{"compound": "CH3-capped (101) facet of SiO2 in the α-cristobalite phase with 4.9 Si–CH3 bonds per nm²", "system": "surface C atom (bonded to 3 H, and to N of the adsorbate; 1.1 Å above the adsorbate-free surface's top heavy atom) beside reacted NF3 (split into CH3F2N (with CH3 from the slab, with no bond to the surface) and F (on Si)), coverage 0.61 per nm²", "method": "r2SCAN+rVV10", "remark": "other products may be lower", "C-H bond distance [Å]": 1.09, "C–N(ads) bond length [Å]": 1.46}
{"compound": "amorphous InGaZnO4 with 6.9 OH groups/nm²", "system": "C atom (in CH4AlO; bonded to 3 H and Al) of the adsorbed product of the step O-AlMe2* + H2O → O-AlMe(OH)* + CH4 (earlier: AlMe3 monomer binds at O-H and loses Me as CH4), coverage 0.86 per nm²", "method": "r2SCAN+rVV10", "remark": "one small patch, and a learned potential made the glass; the surface is metastable, as it has a lower form; the product may have lower forms", "C-H bond distance [Å]": 1.09, "C-Al bond distance [Å]": 1.95, "vertical position with respect to the top non-H surface atom prior to adsorption [Å]": 1.9}
{"compound": "distorted, bare (100) slab of cubic TaN", "system": "C atom (in C3H5O2; bonded to 3 H and C) of reacted EtCOOH (split into C3H5O2 (on Ta) and H (on Ta)), coverage 0.65 per nm²", "method": "r2SCAN+rVV10", "remark": "the thin slab distorts; the surface is metastable, as it has a lower form; other products may be lower", "C-H bond distance [Å]": 1.09, "internuclear distance of the carbon-carbon bond [Å]": 1.52, "vertical position with respect to the top non-H surface atom prior to adsorption [Å]": 4.2}
{"compound": "clean RuAl(110) surface", "system": "C atom (in C8H12Pt; bonded to H and 2 C, and to Ru of the surface; C-C 1.46 to 1.47 Å, C-surface Ru 2.16 Å) of reacted Pt(MeCp)Me3 (split into C8H12Pt (on Al and Ru), CH3 (on Al and Ru) and H (on Ru)), coverage 1.00 per nm²", "method": "r2SCAN+rVV10", "remark": "other products may be lower", "C-H bond distance [Å]": 1.19, "vertical position with respect to the top non-H surface atom prior to adsorption [Å]": 2.0}
{"compound": "O(2×1)/Mo(110) with threefold-hollow adsorption at θ_O = 0.5", "system": "C atom (bonded to 3 H and C; one of 2 alike) of intact adsorbed iPrOH, coverage 0.89 per nm²", "method": "r2SCAN+rVV10", "C-H bond distance [Å]": 1.09, "internuclear distance of the carbon-carbon bond [Å]": 1.51, "vertical position with respect to the top non-H surface atom prior to adsorption [Å]": 2.8}
{"compound": "bare W(110) slab", "system": "C atom (bonded to 2 H and 2 C; C-C 1.52 Å; one of 3 alike) of intact adsorbed HexSH, coverage 0.88 per nm²", "method": "r2SCAN+rVV10", "remark": "at best metastable, as a reacted form is lower", "C-H bond distance [Å]": 1.10, "vertical position with respect to the top non-H surface atom prior to adsorption [Å]": 3.9}
{"compound": "gaseous pyrrolidine", "system": "C atom (bonded to 2 H, N and C; one of 2 alike), isolated molecule", "method": "r2SCAN+rVV10", "C-H bond distance [Å]": 1.09, "C-N bond distance [Å]": 1.47, "internuclear distance of the carbon-carbon bond [Å]": 1.54}
{"compound": "bare Ru(0001) slab", "system": "C atom (bonded to 2 H, C and S) of intact adsorbed HexSH, coverage 0.99 per nm²", "method": "r2SCAN+rVV10", "remark": "at best metastable, as a reacted form is lower", "C-H bond distance [Å]": 1.09, "internuclear distance of the carbon-carbon bond [Å]": 1.52, "C-S bond distance [Å]": 1.85, "vertical position with respect to the top non-H surface atom prior to adsorption [Å]": 3.3}
{"compound": "H-covered Si(100)-p(2×1) with all dimers doubly occupied (one H per dimer Si)", "system": "C atom (in CH3; bonded to 3 H, and to Si of the surface) of reacted CH2 (turned into CH3 (with H from the slab, on Si)), coverage 0.85 per nm²", "method": "r2SCAN+rVV10", "remark": "other products may be lower", "C-H bond distance [Å]": 1.09, "adsorbate–surface C–Si bond length [Å]": 1.89, "vertical position with respect to the top non-H surface atom prior to adsorption [Å]": 1.8}
{"compound": "Ir(111) with one fcc-bound O atom per four top-layer Ir atoms (2×2 periodicity)", "system": "C atom (in CH3Ga; bonded to 3 H and Ga) of reacted GaMe3 (split into CH3Ga (on Ir) and 2 × CH3 (on Ir)), coverage 0.98 per nm²", "method": "r2SCAN+rVV10", "remark": "other products may be lower", "C-H bond distance [Å]": 1.09, "C-Ga bond distance [Å]": 1.93, "vertical position with respect to the top non-H surface atom prior to adsorption [Å]": 2.7}
{"compound": "gaseous isobutane", "system": "C atom (bonded to H and 3 C), isolated molecule", "method": "r2SCAN+rVV10", "C-H bond distance [Å]": 1.10, "internuclear distance of the carbon-carbon bond [Å]": 1.53}
{"compound": "hydroxylated α-Al2O3(0001) (15.3 bridging OH/nm²)", "system": "C atom (bonded to 3 H and N; one of 4 alike) of intact adsorbed Zr(NEtMe)4, coverage 0.73 per nm²", "method": "r2SCAN+rVV10", "C-H bond distance [Å]": 1.10, "C-N bond distance [Å]": 1.46, "vertical position with respect to the top non-H surface atom prior to adsorption [Å]": 2.9}
{"compound": "clean C54-TiSi2(001) slab", "system": "C atom (bonded to 3 H and C; C-C 1.50 Å) of intact adsorbed acetylacetone (enol), coverage 0.64 per nm²", "method": "r2SCAN+rVV10", "remark": "the thin slab distorts; the surface is metastable, as it has a lower form", "C-H bond distance [Å]": 1.09, "vertical position with respect to the top non-H surface atom prior to adsorption [Å]": 4.1}
{"compound": "OH-terminated anatase TiO2(001) (4.7 terminal OH nm⁻²)", "system": "C atom (in C4H12N, which has no bond to the surface; bonded to 2 H, N and C) of reacted BuNH2 (turned into C4H12N (with H from the slab, with no bond to the surface)), coverage 0.78 per nm²", "method": "r2SCAN+rVV10", "remark": "the real surface's full reconstruction is left out; other products may be lower", "C-H bond distance [Å]": 1.09, "C-N bond distance [Å]": 1.49, "internuclear distance of the carbon-carbon bond [Å]": 1.52, "vertical position with respect to the top non-H surface atom prior to adsorption [Å]": 1.9}
{"compound": "bare (0001) face of beta-Si3N4", "system": "C atom (in C5H7O2; bonded to H and 2 C, and to Si of the surface) of reacted acetylacetone (enol) (split into C5H7O2 (on N and Si) and H (on N)), coverage 0.67 per nm²", "method": "r2SCAN+rVV10", "remark": "the surface is metastable, as it has a lower form; other products may be lower", "C-H bond distance [Å]": 1.09, "smallest bonded C–C distance [Å]": 1.57, "C-C bond length (max) [Å]": 1.63, "adsorbate–surface C–Si bond length [Å]": 1.89, "vertical position with respect to the top non-H surface atom prior to adsorption [Å]": 1.1}
{"compound": "monoclinic ZrO2", "space_group": "P2_1/c, #14", "system": "C_{O}-H_{i} complex, charge +3, at a 3-fold site of O, C1 symmetry", "method": "RPBE at r2SCAN's lattice", "d(C–H) at the defect [Å]": 1.093}
{"compound": "hydroxylated monoclinic HfO2 (-111) facet with 2.3 terminal OH and 2.3 μ-OH groups per nm²", "system": "C atom (bonded to 2 H, C and S) of intact adsorbed HexSH, coverage 0.76 per nm²", "method": "r2SCAN+rVV10", "C-H bond distance [Å]": 1.09, "internuclear distance of the carbon-carbon bond [Å]": 1.52, "C-S bond distance [Å]": 1.83, "vertical position with respect to the top non-H surface atom prior to adsorption [Å]": 1.8}
{"compound": "bare Co(0001) slab", "system": "C atom (in C7H10Pt; bonded to H and 2 C, and to 2 Co of the surface) of reacted Pt(MeCp)Me3 (split into C7H10Pt (on Co) and 2 × CH3 (on Co)), coverage 1.19 per nm²", "method": "r2SCAN+rVV10", "remark": "other products may be lower", "C-H bond distance [Å]": 1.13, "smallest bonded C–C distance [Å]": 1.47, "C-C bond length (max) [Å]": 1.48, "shortest C(adsorbate)–Co(surface) bond length [Å]": 2.15, "d_max(C–Co) to the surface [Å]": 2.23, "vertical position with respect to the top non-H surface atom prior to adsorption [Å]": 2.0}
{"compound": "adsorbate-free CoSi2(111) cut to expose an intact Si-Co-Si sandwich layer", "system": "C atom (bonded to H and 2 C, and to Co of the surface; one of 2 alike) of intact adsorbed CpH, coverage 0.91 per nm²", "method": "r2SCAN+rVV10", "C-H bond distance [Å]": 1.08, "smallest bonded C–C distance [Å]": 1.39, "C-C bond length (max) [Å]": 1.50, "adsorbate–surface C–Co bond length [Å]": 2.19, "vertical position with respect to the top non-H surface atom prior to adsorption [Å]": 1.7}
{"compound": "gaseous propane (C3H8)", "system": "C atom (bonded to 3 H and C; one of 2 alike), isolated molecule", "method": "r2SCAN+rVV10", "C-H bond distance [Å]": 1.09, "internuclear distance of the carbon-carbon bond [Å]": 1.52}
{"compound": "gaseous trimethylarsine (AsMe3)", "system": "C atom (bonded to 3 H and As; one of 3 alike), isolated molecule", "method": "r2SCAN+rVV10", "C-H bond distance [Å]": 1.09, "C-As bond distance [Å]": 1.97}
{"compound": "bare Rh(111) slab", "system": "C atom (in CH3Zn; bonded to 3 H and Zn) of reacted ZnMe2 (split into CH3Zn (on Rh) and CH3 (on Rh)), coverage 1.01 per nm²", "method": "r2SCAN+rVV10", "remark": "other products may be lower", "C-H bond distance [Å]": 1.09, "C-Zn bond distance [Å]": 1.94, "vertical position with respect to the top non-H surface atom prior to adsorption [Å]": 4.0}
{"compound": "gaseous (1,3-cyclohexadiene)(methylcyclopentadienyl)iridium (Ir(MeCp)(chd))", "system": "C atom (bonded to H, 2 C and Ir; C-C 1.43 to 1.44 Å, C-Ir 2.11 Å; one of 2 alike), isolated molecule", "method": "r2SCAN+rVV10", "C-H bond distance [Å]": 1.08}
{"compound": "β-Ga2O3", "space_group": "C2/m", "system": "C on O's site next to interstitial H, charge -1, at a 3-fold site of O, Cs symmetry", "method": "PBEsol at r2SCAN's lattice", "d(C–H) at the defect [Å]": 1.096}
{"compound": "bare Cu(111) slab", "system": "C atom (in C5H5Ru; bonded to H, 2 C and Ru; one of 5 alike) of the adsorbed product of the step RuCp2 → Ru(C5H5)* + C5H5*, coverage 1.14 per nm²", "method": "r2SCAN+rVV10", "remark": "the product may have lower forms", "C-H bond distance [Å]": 1.08, "internuclear distance of the carbon-carbon bond [Å]": 1.43, "C-Ru bond distance [Å]": 2.16, "vertical position with respect to the top non-H surface atom prior to adsorption [Å]": 3.6}
{"compound": "gaseous diethyltellurium (TeEt2)", "system": "C atom (bonded to 2 H, C and Te; one of 2 alike), isolated molecule", "method": "r2SCAN+rVV10", "C-H bond distance [Å]": 1.09, "internuclear distance of the carbon-carbon bond [Å]": 1.52, "C-Te bond distance [Å]": 2.16}
{"compound": "clean (010) face of orthorhombic NiSi (Pnma, shortest axis b)", "system": "C atom (bonded to H and 2 C, and to Si of the surface) of intact adsorbed Pt(MeCp)Me3, coverage 0.89 per nm²", "method": "r2SCAN+rVV10", "remark": "the thin slab distorts; the surface is metastable, as it has a lower form; partly dissociated, with a bond stretched by over 18%; at best metastable, as a reacted form is lower", "C-H bond distance [Å]": 1.10, "smallest bonded C–C distance [Å]": 1.46, "C-C bond length (max) [Å]": 1.49, "adsorbate–surface C–Si bond length [Å]": 1.97, "vertical position with respect to the top non-H surface atom prior to adsorption [Å]": 1.9}